First-principles data

When Co4Y8Ba5O21 in I4/m is calculated with r2SCAN+U, the nearest-neighbour Co–O distance is 2.00 angstrom, the nearest-neighbour Y–O distance is 2.28 angstrom and the nearest-neighbour Ba–O distance is 2.67 angstrom.

When CuP2O6 in C2/c is calculated with r2SCAN shifted to the HSE06 gap, the n at 589 nm along the indicatrix axis 7° from the crystallographic c axis is 1.48, the refractive index at 589 nm for light polarized along b is 1.57 and the refractive index at 589 nm for light polarized almost perpendicular to the bc plane is 1.60.

When Zr4CN3 in Pm-3m is calculated with DFT (r2SCAN), the wavelength of the reflectance dip is 450 nm and the reflectance R(λ_dip) is 11 %.

When Ca2Pd3Au in R-3m is calculated with DFT (r2SCAN), the mean atoms-in-molecules (AIM) charge on Ca is 1.39 e, the mean atoms-in-molecules (AIM) charge on Pd is -0.65 e and the mean atoms-in-molecules (AIM) charge on Au is -0.82 e.

When PuOs2 in P63/mmc is calculated with DFT (r2SCAN), the theoretical band gap in the presence of spin-orbit coupling is 0.00 eV.

When Sn2MnRbBr8 in P-1 is calculated with r2SCAN+U+rVV10, the Vzz at the Rb nucleus is 2.66 ×10²¹ V/m², the ηQ(Rb) is 0.44, the magnitude of the Rb quadrupole coupling constant is 8.58 MHz, the highest nuclear quadrupole resonance frequency of rubidium is 4.43 MHz, the Vzz at the Mn nucleus is -3.39 ×10²¹ V/m² and the ηQ(Mn) is 0.35.

We ran r2SCAN+rVV10 on Tb6FeSb2 in P-62m and found that its bulk resistivity times mean free path along the axis where the product is largest is 35.8 ×10⁻¹⁶ Ω m² and its spin polarization of the current is -12 %.

We ran DFT (r2SCAN) on Ca3AuZn8 in R3m and found that its ε2 at 0.5 eV excluding the intraband (Drude) term is 111, its ε2 at 0.75 eV excluding the intraband (Drude) term is 66, its ε2 at 1 eV excluding the intraband (Drude) term is 51, its ε2 at 1.25 eV excluding the intraband (Drude) term is 47, its ε2 at 1.5 eV excluding the intraband (Drude) term is 32 and its ε2 at 2 eV excluding the intraband (Drude) term is 20.

When MnK2Cl2F4 in I4/mmm is calculated with r2SCAN+U shifted to the HSE06 gap, the long-wavelength index of refraction is 1.64, the ε_inf is 2.69, the n(589 nm) is 1.70, the long-wavelength birefringence is 0.272, the birefringence at 589 nm is 0.381 and the constringence is 12.

We ran DFT (r2SCAN) on Ni9TaY2 in P4/mmm and found that its ΔEf is -0.23 eV/atom.

When Mg2Ca5 in R-3m is calculated with DFT (r2SCAN), the mean Bader atomic volume of calcium is 23.4 Å³ and the mean Bader atomic volume of magnesium is 67.8 Å³.

When Re3Li4O8 in R-3m is calculated with DFT (r2SCAN), the volume is 10.0 Å^3/atom.

We ran DFT (r2SCAN) on Zn4PtSr in P-6m2 and found that its K0 is 81 GPa.

When BiGa3 in P4mm is calculated with DFT (r2SCAN), the total DOS at the Fermi energy calculated with SOC is 0.41 per eV per atom.

When CeLiCsS3 in P21/m is calculated with r2SCAN+rVV10, the K0 is 29 GPa.

When RhK6F12 in P-1 is calculated with DFT (r2SCAN), the nearest-neighbour Rh–F distance is 1.90 angstrom, the nearest-neighbour spacing d(F–F) is 1.97 angstrom and the nearest-neighbour K–F distance is 2.48 angstrom.

We ran DFT (r2SCAN) on Rh7Mg4La23 in P63mc and found that its mean atoms-in-molecules (AIM) charge on La is 0.71 e, its mean atoms-in-molecules (AIM) charge on Mg is -0.66 e and its mean atoms-in-molecules (AIM) charge on Rh is -1.95 e.

We ran DFT (r2SCAN) on Ho2Zn17 in R-3m and found that its mean atoms-in-molecules (AIM) charge on Ho is 1.53 e and its mean atoms-in-molecules (AIM) charge on Zn is -0.18 e.

We ran DFT (r2SCAN) on SnInF5 in Immm and found that its Sn 5p PDOS per atom integrated over occupied states is 0.6, its occupied Sn 5p band centre relative to the VBM is -4.64 eV, its F 2p PDOS per atom integrated over occupied states is 5.6 and its occupied F 2p band centre relative to the VBM is -3.93 eV.

We ran r2SCAN+rVV10 on ZnBa2N in Pnma and found that its intensity reflection coefficient at 450 nm is 29 %, its intensity reflection coefficient at 550 nm is 28 %, its intensity reflection coefficient at 633 nm is 30 % and its intensity reflection coefficient at 650 nm is 29 %.

When Cd2KFr3F9 in P-3m1 is calculated with DFT (r2SCAN), the Fermi-level density of states is 0.28 per eV per atom.

We ran DFT (r2SCAN) on In3Ir2Hf3 in P-62m and found that its elastic modulus c11 is 231 GPa, its elastic modulus c12 is 116 GPa, its elastic modulus c13 is 109 GPa, its elastic modulus c33 is 180 GPa and its elastic modulus c44 is 87.0 GPa.

We ran r2SCAN+U on FeBa2O4 in I4/mmm and found that its local magnetic moment on Fe is 3.49 μB.

We ran DFT (r2SCAN) on GaIrCu2 in P4/mmm and found that its ratio of absorption cross-section to particle volume for a small sphere suspended in water at wavelengths of 400 to 700 nm is 17 μm²/μm³ and its ratio of absorption cross-section to particle volume for a small sphere suspended in water at wavelengths of 700 to 1350 nm is 4.6 μm²/μm³.